Calculated properties

We ran r²SCAN on Zr3Al (Pm-3m) and found that its Vzz at the Zr nucleus is 0.51 ×10²¹ V/m², its (Vxx − Vyy)/Vzz at the Zr site is 0.00, its Zr quadrupolar coupling constant CQ (absolute value) is 2.15 MHz, its highest ν_NQR(Zr) is 0.645 MHz and its Vzz at the Al nucleus is 0.00 ×10²¹ V/m².

When URhGe (Pnma, no. 62) is calculated with r²SCAN, the U-site μ_spin magnitude (incl. SOC) is 1.88 μB and the Rh-site μ_spin magnitude (incl. SOC) is 0.12 μB.